Computed values

Within r²SCAN+rVV10, L12 Ru$_3$Nb is found to have a DOS within ~0.4 eV of E$_F$ of 1.045 states/eV per atom.